DFT results

MFM capacitor at 0 V (ferroelectric: Pca21 Hf<sub>0.5</sub>Zr<sub>0.5</sub>O<sub>2</sub> (111), both electrodes: Cu (111)), 6-cation-layer film, cation-ordered, fcc Cu electrodes strained to the film's lattice, monodomain, sharp interfaces, polarization referenced to the cubic fluorite phase by LDA on r2SCAN+rVV10 geometries (remark: not checked against measurements; the electrode is strained by up to 5.7%) => through-thickness electric field in the film (positive along P, negative against it) -0.9 MV/cm
shorted capacitor of monoclinic (P21/c) Hf0.5Zr0.5O2 (001) between Si-ended CoSi2(001) electrodes, 8 cation planes thick, ordered alloy, clamped to the polar phase's lattice, twofold axis a along the polar phase's long axis, fluorite-type CoSi2 strained to fit the film, abrupt single-domain model by RPBE on r2SCAN+rVV10 geometries (remark: not checked against measurements; the electrode is strained by up to 5.1%) => absolute value of the out-of-plane field E<sub>z</sub> in the film 0.0 MV/cm